Calculated properties

transition-state theory on optB88-vdW//r2SCAN+rVV10 gives MoCl5 adsorbed on a full inhibitor layer of (dimethylamino)trimethylsilane (bound by SiMe3(NMe2) + H* → SiC3H9* + C2H7N; 3.3 per nm²) on Si$_{0.5}$Ge$_{0.5}$(100) with Si-OH and Ge-H on every dimer, zigzagging between the two sides of the row (surface cell area 1.22 nm², p = 10 Pa) (remark: not checked against measurements; one random arrangement of the alloy; with estimated vibrations) a lg θ$_{eq}$ for molecular adsorption at 400 °C, with no reactions considered of -6.8.

rev-vdW-DF2//r2SCAN+rVV10 predicts that the reaction O-H* + HfCl4 → O-HfCl3* + HCl at a full inhibitor layer of pyridine (bound by pyridine → C5H4N* + H*; 2.0 per nm²) on Mo native oxide, modeled as a-MoO$_{3}$ with 4.1 OH/nm² (lateral cell area: 1.46 nm²) (remark: not checked against measurements; a structure isn't fully relaxed; one patch of a glass that a learned potential made) has a reaction energy with the products still adsorbed, referenced to the separated reactants of -1.40 eV.

optB88-vdW//r2SCAN+rVV10 predicts that the reaction MoF6 → MoF5* + F* on HfO$_{2}$($\bar{1}$11) (monoclinic, hydroxylated, terminal OH 2.3/nm², bridging OH 2.3/nm²) (lateral cell area: 1.31 nm²) (remark: r2SCAN+rVV10 missed its lab check on barriers; a higher saddle may lie on the way; an unconfirmed saddle; other bonds change too) has a ΔE$_{TS}$ (vs. separated reactants) of -1.42 eV.

rev-vdW-DF2//r2SCAN+rVV10 gives (cyclopentadienyl)tris(dimethylamido)hafnium adsorbed on a full inhibitor layer of butyltrihydroxysilane (bound by Si(nBu)(OH)3 → SiC4H11O3* + ½ H2; 5.4 per nm²) on bare Cu(111) surface (lateral cell area: 1.48 nm²) (remark: not checked against measurements; the reference layer relaxed to a lower form) a molecular adsorption energy (negative if bound) of -0.48 eV.

ωB97M-V//r2SCAN+rVV10 predicts that bis(cyclopentadienyl)nickel adsorbed on methylated a-SiO$_{2}$ (SiOCH model) with 2.8 Si-CH$_{3}$ and 1.4 OH per nm² (lateral cell area: 1.45 nm²) (remark: not checked against measurements; one patch of a glass that a learned potential made; the slab may have a lower form) has a molecular adsorption energy (negative if bound) of -0.69 eV.

r2SCAN+rVV10 gives the reaction Ru(acac)2* + H2 → RuH(acac)* + Hacac on AlN(0001), with NH2 on three in four of the top Al atoms and NH3 on the rest, carrying the product of N-H* + Ru(acac)3 → N-Ru(acac)2* + Hacac (lateral cell area: 1.00 nm²) (remark: not checked against measurements; a lower path may exist; the polar slab has an unscreened field; the precursor's own reaction is doubtful) an activation energy from the adsorbed state of 0.97 eV and a ΔE$_{TS}$ (vs. separated reactants) of 0.88 eV.

transition-state theory on rev-vdW-DF2//r2SCAN+rVV10 gives the reaction Ru(acac)3 → C15H20O6Ru* + H* (by C-H scission; Ru(acac)3 = tris(acetylacetonato)ruthenium) at a full inhibitor layer of bis(dimethylamino)dimethylsilane (bound by SiMe2(NMe2)2 → SiC6H17N2* + ½ H2; 1.9 per nm²) on bare Ru(0001) surface (surface cell area 1.57 nm², p = 10 Pa) (remark: not checked against measurements; with estimated vibrations) an Arrhenius activation energy at 250 °C, relative to the adsorbed state of 0.59 eV, a decadic logarithm of the rate coefficient in s⁻¹ for reaction out of the adsorbed state at 250 °C of 3.3, a log10 of the rate constant of the reverse reaction in s⁻¹ at 250 °C of 5.9 and a log10 of the reaction probability per impingement at T = 250 °C of -8.3.

transition-state theory on optB88-vdW//r2SCAN+rVV10 gives the reaction [C6H6N]* + InMe3 → Me* + [C6H6N]InMe2 (InMe3 = trimethylindium) at a full inhibitor layer of aniline (bound by aniline → C6H6N* + ½ H2; 4.5 per nm²) on clean (100) surface of TiN (surface cell area 1.78 nm², p = 10 Pa) (remark: not checked against measurements; no saddle was found; the products lie above the transition state; with estimated vibrations) a log10 of the site-normalized net reaction rate in s⁻¹ at 150 °C, with competing channels neglected of -18.1, a log10 of the site-normalized net reaction rate in s⁻¹ at 250 °C, with competing channels neglected of -13.7 and a log10 of the site-normalized net reaction rate in s⁻¹ at 350 °C, with competing channels neglected of -10.7.

transition-state theory on r2SCAN+rVV10 gives ZrCl4 adsorbed on a full inhibitor layer of aniline (bound by aniline → C6H6N* + ½ H2; 2.7 per nm²) on bare W(110) surface (lateral cell area: 1.48 nm²) (remark: not checked against measurements; with estimated vibrations) an activation energy for molecular desorption from the Arrhenius equation at 250 °C of 0.70 eV, a log10 of the attempt frequency for molecular desorption in s⁻¹ at 250 °C of 17.7, a log10 of the first-order rate constant for molecular desorption in s⁻¹ at 150 °C of 9.3, a log10 of the first-order rate constant for molecular desorption in s⁻¹ at 250 °C of 11.0 and a log10 of the first-order rate constant for molecular desorption in s⁻¹ at 350 °C of 12.0.

r2SCAN+rVV10 predicts that the reaction HfCp2Cl2 → Hf(C5H5)2Cl* + Cl* (HfCp2Cl2 = dichlorobis(cyclopentadienyl)hafnium) on bare cubic TaN(100), distorted (lateral cell area: 1.54 nm²) (remark: a structure isn't fully relaxed; the ideal slab's distortion is peculiar to this cell) has a d$_{TS}$(Hf–Cl) of the bond cleaved in the reaction of 3.86 angstrom, a lower bound on the imaginary frequency along the reaction coordinate at the transition state of 62 cm^-1 and a zero-point correction to the activation energy measured from the separated reactants of -0.01 eV.

optB88-vdW//r2SCAN+rVV10 predicts that the reaction Hf(NMe2)4 → C8H23HfN4* + H* (by C-H scission; Hf(NMe2)4 = tetrakis(dimethylamido)hafnium) at a full inhibitor layer of butanethiol (bound by BuSH → C4H9S* + ½ H2; 6.5 per nm²) on clean (110) surface of NiAl (lateral cell area: 0.92 nm²) (remark: not checked against measurements; a surface atom is drawn up, over an unknown barrier; crowded by its periodic images; from a constrained structure, not a true saddle; the inhibitors move aside, over an unknown barrier) has an activation energy from the adsorbed state of 6.83 eV.

r2SCAN+rVV10 predicts that the reaction HfCl4 → HfCl3* + Cl* at a full inhibitor layer of (dimethylamino)trimethylsilane (bound by SiMe3(NMe2) + H* → SiC3H9* + C2H7N; 2.8 per nm²) on model of the native oxide film on cobalt, wurtzite CoO(0001) with bridging OH at a surface density of 5.7 nm⁻² (lateral cell area: 1.40 nm²) (remark: not checked against measurements; a product has no bond to the surface, and might desorb; a surface atom is drawn up, over an unknown barrier) has a reaction energy with the products still adsorbed, referenced to the separated reactants of -0.29 eV.